{"compound": "tetragonal Cr1 N1 Nb1", "space_group": "P4/nmm, No. 129", "system": "uniaxial strain ∥ [001]: +2%", "method": "DFT-r2SCAN", "remark": "without LO-TO splitting", "highest Γ-point phonon frequency [cm^-1]": 571}
{"compound": "Rb2SeCl4Br2", "space_group": "I4/mmm", "method": "DFT-PBEsol", "bulk modulus B0 [GPa]": 13}
{"compound": "trigonal Al3 N4 Sc1", "space_group": "P3m1, No. 156", "method": "DFT-PBEsol", "frequency of the lowest Γ-point optical mode (negative values denote imaginary frequencies) [cm^-1]": 119.6, "mean κ_lat (T = 300 K) [W/(m K)]": 89.64, "lattice thermal conductivity κ⊥ (normal to c) at room temperature [W/(m K)]": 113.6, "c-axis phonon thermal conductivity κph at room temperature [W/(m K)]": 41.65, "κl,avg (300 K, no isotope scattering) [W/(m K)]": 89.71}
{"compound": "tetragonal In1 Ti3 Zn2", "space_group": "P4/mmm, No. 123", "method": "DFT-PBEsol", "N(E) within ~0.2 eV of EF [states/eV per atom]": 1.038, "G_Hill [GPa]": 56.20, "aggregate Young's modulus Y (VRH) [GPa]": 145.4, "c11 [GPa]": 161.2, "c12 [GPa]": 94.76, "c13 [GPa]": 95.26}
{"compound": "monoclinic Ag10 Pd1 Pt1", "space_group": "C2/m, No. 12", "method": "MACE-MPA-0 (machine-learned potential)", "E_f [eV atom⁻¹]": 0.0}
{"compound": "tetragonal Au1 Ba2 In1 O4", "space_group": "P4/mmm, No. 123", "method": "SCAN", "optical transition energy (median) [eV]": 7.126}
{"compound": "ZnCdGeSe4", "space_group": "I-4", "method": "PET-MAD-S 1.6 (machine-learned potential)", "volume per atom [Å3/atom]": 27}
{"compound": "trigonal Ba2 Ga2 Sr1", "space_group": "P-3m1, No. 164", "method": "DFT-r2SCAN", "E_f [eV atom⁻¹]": -0.3}